{"formula": "BaSr2Mg3O6", "sg": "C2", "xc": "HSEsol", "bulk modulus K [GPa]": 94}